First-principles data

Calculations on electrons in La2Ti2O7 (Cmc21) with HSE06 + spin-orbit coupling yield a Seebeck coefficient (1e+18 cm⁻³ doping, 600 K) of -667 μV/K, a Seebeck coefficient (1e+19 cm⁻³ doping, 600 K) of -469 μV/K, a Seebeck coefficient (1e+20 cm⁻³ doping, 600 K) of -276 μV/K and a Seebeck coefficient (1e+21 cm⁻³ doping, 600 K) of -118 μV/K.

Calculations on electron transport in MoO8TiY2 (I-4) with r2SCAN + spin-orbit coupling yield a Seebeck coefficient (1e+18 cm⁻³ doping, 600 K) of -764 μV/K, a Seebeck coefficient (1e+19 cm⁻³ doping, 600 K) of -566 μV/K, a Seebeck coefficient (1e+20 cm⁻³ doping, 600 K) of -368 μV/K and a Seebeck coefficient (1e+21 cm⁻³ doping, 600 K) of -172 μV/K.

With r2SCAN + spin-orbit coupling, we obtain for holes in RbCuC2 (P42/mmc) a Seebeck coefficient (1e+18 cm⁻³ doping, 600 K) of 814 μV/K, a Seebeck coefficient (1e+19 cm⁻³ doping, 600 K) of 616 μV/K, a Seebeck coefficient (1e+20 cm⁻³ doping, 600 K) of 417 μV/K and a Seebeck coefficient (1e+21 cm⁻³ doping, 600 K) of 219 μV/K.

Calculations on electron transport in Se3SnSr2 (Immm) with HSE06 + spin-orbit coupling yield a Seebeck coefficient (1e+18 cm⁻³ doping, 600 K) of -586 μV/K, a Seebeck coefficient (1e+19 cm⁻³ doping, 600 K) of -388 μV/K, a Seebeck coefficient (1e+20 cm⁻³ doping, 600 K) of -199 μV/K and a Seebeck coefficient (1e+21 cm⁻³ doping, 600 K) of -57 μV/K.